{"compound": "amorphous In-Ga-Zn oxide (In:Ga:Zn = 2:3:1)", "system": "Ga atom (bonded to 5 O; 3.91 Å from the defect) at interstitial H (charge -1; as H on metal; nearest metals In at 1.8 Å, Ga at 1.9 Å, In at 2.5 Å, Zn at 2.6 Å and In at 3.2 Å)", "method": "DFT-r2SCAN", "remark": "such values missed their lab check; a learned potential made the glass; usually not the lowest form at this charge", "C_Q(⁷¹Ga) [MHz]": -14.7, "ηQ": 0.66}